DFT results

Compound & Case & Method & Remark & Result \\
\hline
interstitial H at the Σ11 (113)[1-10] symmetric tilt grain boundary in L12 Al3Sc & solute coverage of one atom per 1.11 nm² & r2SCAN & not checked against measurements & segregation energy from an interstitial site in bulk Al3Sc (negative if bound) (most stable site) -0.81 eV \\
interfacial carbon interstitial in coincidence-matched Al$_3$Sc(111)/TiN(111) with the TiN slab terminated by N & most stable interstitial site, solute density one per 0.87 nm², cells matched 1:4 at the surfaces, in-plane twist 0°, TiN strains -3.4% and -3.4% & r2SCAN & not checked against measurements; an idealized interface, with no sites tried inside the TiN & segregation energy from an interstitial site in bulk Al3Sc (negative if bound) 0.09 eV \\
fluorine interstitial at the coincident-site interface joining Al$_3$Sc(111) to the Ta-terminated WC-type TaN(0001) face & area per solute 0.87 nm², supercell with 1:4 surface cells, rotation angle 0°, in-plane strains in TaN of -1.6% and -1.6% & r2SCAN & not checked against measurements; an idealized interface, with no sites tried inside the TaN & segregation energy from an interstitial site in bulk Al3Sc (negative if bound) (most stable site) -0.29 eV \\
interstitial C at the metastable form of the coincidence interface of Al3Sc(111) with N-terminated wurtzite AlN(000-1) & area per solute 1.16 nm², supercell with 4:13 surface cells, rotation angle 13.9°, in-plane strains in AlN of 3.2% and 3.2% & RPBE & not checked against measurements; an idealized interface, with no sites tried inside the AlN; the clean interface may be only metastable & segregation energy from an interstitial site in bulk Al3Sc (negative if bound) (most stable site) -1.44 eV \\